Q: What does HISS + transition-state theory with r2SCAN prefactors give for H interstitial in low-density amorphous InGaZnO4 (5.53 g/cm³) (number of atoms: 168, sample index: 6) (remark: a learned potential made the glass; the activation energy is too high, to judge by measurements)?
A: The log10 of the defect's diffusivity in cm²/s (at 100 °C, Fermi level at the conduction band minimum, with trapping at charge -1) is -20.6, the log10 of the defect's diffusivity in cm²/s (at 200 °C, Fermi level at the conduction band minimum, with trapping at charge -1) is -16.8, the log10 of the defect's diffusivity in cm²/s (at 300 °C, Fermi level at the conduction band minimum, with trapping at charge -1) is -14.4 and the log10 of the defect's diffusivity in cm²/s (at 400 °C, Fermi level at the conduction band minimum, with trapping at charge -1) is -12.7.

Task: estimate the HISS + transition-state theory with r2SCAN prefactors result for O-site vacancy in amorphous quaternary In–Ga–Zn–O, In:Ga:Zn = 2:3:1 (number of atoms: 174, sample index: 4) (remark: a learned potential made the glass; not checked against measurements; the highest saddle's energy is only estimated; corrected for the glass's own relaxation).
Answer: log10 of the defect's diffusivity in cm²/s (charge +2, at 100 °C) -17.8, log10 of the defect's diffusivity in cm²/s (charge +2, at 200 °C) -14.1, log10 of the defect's diffusivity in cm²/s (charge +2, at 300 °C) -11.7 and log10 of the defect's diffusivity in cm²/s (charge +2, at 400 °C) -10.0

Q: What does HISS + transition-state theory with r2SCAN prefactors give for hydrogen interstitial (H_i) in amorphous Ga-Zn oxide with Ga:Zn = 5:1 (averaged over samples) (remark: a learned potential made the glass; the activation energy is too high, to judge by measurements)?
A: The log10 of the defect's diffusivity in cm²/s (charge +1, at 100 °C) is -20.9, the log10 of the defect's diffusivity in cm²/s (charge +1, at 200 °C) is -16.7, the log10 of the defect's diffusivity in cm²/s (charge +1, at 300 °C) is -14.0 and the log10 of the defect's diffusivity in cm²/s (charge +1, at 400 °C) is -12.1.

Task: estimate the HSE06 + transition-state theory with r2SCAN prefactors result for hydrogen interstitial (H_i) in amorphous Ga-Zn oxide with Ga:Zn = 1:1 (averaged over samples) (remark: a learned potential made the glass; the activation energy is too high, to judge by measurements).
Answer: log10 of the defect's diffusivity in cm²/s (at 100 °C, Fermi level at the conduction band minimum, with trapping at charge -1) -17.4, log10 of the defect's diffusivity in cm²/s (at 200 °C, Fermi level at the conduction band minimum, with trapping at charge -1) -14.0, log10 of the defect's diffusivity in cm²/s (at 300 °C, Fermi level at the conduction band minimum, with trapping at charge -1) -11.8 and log10 of the defect's diffusivity in cm²/s (at 400 °C, Fermi level at the conduction band minimum, with trapping at charge -1) -10.3

Q: What does r2SCAN + transition-state theory give for O-site vacancy in amorphous quaternary In–Ga–Zn–O, In:Ga:Zn = 3:2:1 (number of atoms: 174, sample index: 5) (remark: a learned potential made the glass; not checked against measurements)?
A: The log10 of the defect's diffusivity in cm²/s (charge +2, at 100 °C) is -18.0, the log10 of the defect's diffusivity in cm²/s (charge +2, at 200 °C) is -14.6, the log10 of the defect's diffusivity in cm²/s (charge +2, at 300 °C) is -12.4 and the log10 of the defect's diffusivity in cm²/s (charge +2, at 400 °C) is -10.9.

Task: estimate the HSE06 (relaxed in HSE06) + transition-state theory with r2SCAN prefactors result for H interstitial in amorphous In-Ga-Zn-O (In:Ga:Zn = 3:1:2) (number of atoms: 168, sample index: 3) (remark: a learned potential made the glass; the activation energy is too high, to judge by measurements; corrected for the glass's own relaxation).
Answer: log10 of the defect's diffusivity in cm²/s (charge +1, at 100 °C) -19.0, log10 of the defect's diffusivity in cm²/s (charge +1, at 200 °C) -15.3, log10 of the defect's diffusivity in cm²/s (charge +1, at 300 °C) -12.9 and log10 of the defect's diffusivity in cm²/s (charge +1, at 400 °C) -11.3

Q: What does HSE06 (relaxed in HSE06) + transition-state theory with r2SCAN prefactors give for H interstitial in amorphous In-Ga-Zn-O (In:Ga:Zn = 2:2:1) (number of atoms: 168, sample index: 1) (remark: a learned potential made the glass; the activation energy is too high, to judge by measurements)?
A: The log10 of the defect's diffusivity in cm²/s (charge +1, at 100 °C) is -17.8, the log10 of the defect's diffusivity in cm²/s (charge +1, at 200 °C) is -14.2, the log10 of the defect's diffusivity in cm²/s (charge +1, at 300 °C) is -11.9 and the log10 of the defect's diffusivity in cm²/s (charge +1, at 400 °C) is -10.3.

Task: estimate the r2SCAN + transition-state theory result for an O vacancy in amorphous Ga-Zn oxide (Ga:Zn = 2:1) (168-atom sample no. 8) (remark: a learned potential made the glass; not checked against measurements; corrected for the glass's own relaxation).
Answer: log10 of the defect's diffusivity in cm²/s (at 100 °C, Fermi level at the conduction band minimum, with trapping at charge 0) -27.1, log10 of the defect's diffusivity in cm²/s (at 200 °C, Fermi level at the conduction band minimum, with trapping at charge 0) -21.6, log10 of the defect's diffusivity in cm²/s (at 300 °C, Fermi level at the conduction band minimum, with trapping at charge 0) -18.0 and log10 of the defect's diffusivity in cm²/s (at 400 °C, Fermi level at the conduction band minimum, with trapping at charge 0) -15.5

Q: What does HSE06 + transition-state theory with r2SCAN prefactors give for an O vacancy in amorphous In-Ga-Zn oxide (In:Ga:Zn = 1:1:4) (156-atom sample no. 6) (remark: a learned potential made the glass; not checked against measurements; corrected for the glass's own relaxation)?
A: The log10 of the defect's diffusivity in cm²/s (at 100 °C, Fermi level at the conduction band minimum, with trapping at charge 0) is -24.9, the log10 of the defect's diffusivity in cm²/s (at 200 °C, Fermi level at the conduction band minimum, with trapping at charge 0) is -20.0, the log10 of the defect's diffusivity in cm²/s (at 300 °C, Fermi level at the conduction band minimum, with trapping at charge 0) is -16.8 and the log10 of the defect's diffusivity in cm²/s (at 400 °C, Fermi level at the conduction band minimum, with trapping at charge 0) is -14.5.

Q: What does HSE06 (relaxed in HSE06) + transition-state theory with r2SCAN prefactors give for O-site vacancy in 1:5 In:Ga amorphous oxide (cation atomic ratio) (number of atoms: 180, sample index: 4) (remark: a learned potential made the glass; not checked against measurements; corrected for the glass's own relaxation)?
A: The log10 of the defect's diffusivity in cm²/s (charge +2, at 100 °C) is -17.3, the log10 of the defect's diffusivity in cm²/s (charge +2, at 200 °C) is -13.9, the log10 of the defect's diffusivity in cm²/s (charge +2, at 300 °C) is -11.6 and the log10 of the defect's diffusivity in cm²/s (charge +2, at 400 °C) is -9.9.

Q: What does DD-PBE0 + transition-state theory with r2SCAN prefactors give for O-site vacancy in amorphous quaternary In–Ga–Zn–O, In:Ga:Zn = 1:3:6 (number of atoms: 154, sample index: 5) (remark: a learned potential made the glass; not checked against measurements)?
A: The log10 of the defect's diffusivity in cm²/s (charge +2, at 100 °C) is -23.1, the log10 of the defect's diffusivity in cm²/s (charge +2, at 200 °C) is -18.5, the log10 of the defect's diffusivity in cm²/s (charge +2, at 300 °C) is -15.4 and the log10 of the defect's diffusivity in cm²/s (charge +2, at 400 °C) is -13.3.

Q: What does HSE06 (relaxed in HSE06) + transition-state theory with r2SCAN prefactors give for O-site vacancy in amorphous quaternary In–Ga–Zn–O, In:Ga:Zn = 3:1:1 (number of atoms: 168, sample index: 3) (remark: a learned potential made the glass; not checked against measurements; the highest saddle's energy is only estimated)?
A: The log10 of the defect's diffusivity in cm²/s (charge +2, at 100 °C) is -19.6, the log10 of the defect's diffusivity in cm²/s (charge +2, at 200 °C) is -15.7, the log10 of the defect's diffusivity in cm²/s (charge +2, at 300 °C) is -13.2 and the log10 of the defect's diffusivity in cm²/s (charge +2, at 400 °C) is -11.5.

Task: estimate the r2SCAN + transition-state theory result for interstitial H in amorphous In-Ga-Zn oxide (In:Ga:Zn = 4:2:3) (168-atom sample no. 3) (remark: a learned potential made the glass; the activation energy is too high, to judge by measurements; corrected for the glass's own relaxation).
Answer: log10 of the defect's diffusivity in cm²/s (charge +1, at 100 °C) -18.1, log10 of the defect's diffusivity in cm²/s (charge +1, at 200 °C) -14.5, log10 of the defect's diffusivity in cm²/s (charge +1, at 300 °C) -12.1 and log10 of the defect's diffusivity in cm²/s (charge +1, at 400 °C) -10.4

Task: estimate the DD-PBE0 + transition-state theory with r2SCAN prefactors result for an O vacancy in amorphous In-Ga oxide (In:Ga = 1:2) (180-atom sample no. 3) (remark: a learned potential made the glass; not checked against measurements; the highest saddle's energy is only estimated).
Answer: log10 of the defect's diffusivity in cm²/s (charge +2, at 100 °C) -14.9, log10 of the defect's diffusivity in cm²/s (charge +2, at 200 °C) -11.8, log10 of the defect's diffusivity in cm²/s (charge +2, at 300 °C) -9.9 and log10 of the defect's diffusivity in cm²/s (charge +2, at 400 °C) -8.7

Q: What does DD-PBE0 + transition-state theory with r2SCAN prefactors give for hydrogen interstitial (H_i) in amorphous In-Zn oxide with In:Zn = 1:5 (number of atoms: 150, sample index: 3) (remark: a learned potential made the glass; the activation energy is too high, to judge by measurements)?
A: The log10 of the defect's diffusivity in cm²/s (charge +1, at 100 °C) is -16.8, the log10 of the defect's diffusivity in cm²/s (charge +1, at 200 °C) is -13.4, the log10 of the defect's diffusivity in cm²/s (charge +1, at 300 °C) is -11.3 and the log10 of the defect's diffusivity in cm²/s (charge +1, at 400 °C) is -9.9.

Task: estimate the HISS + transition-state theory with r2SCAN prefactors result for hydrogen interstitial (H_i) in amorphous In-Zn oxide with In:Zn = 5:1 (averaged over samples) (remark: a learned potential made the glass; the activation energy is too high, to judge by measurements).
Answer: log10 of the defect's diffusivity in cm²/s (charge +1, at 100 °C) -18.6, log10 of the defect's diffusivity in cm²/s (charge +1, at 200 °C) -14.9, log10 of the defect's diffusivity in cm²/s (charge +1, at 300 °C) -12.5 and log10 of the defect's diffusivity in cm²/s (charge +1, at 400 °C) -10.8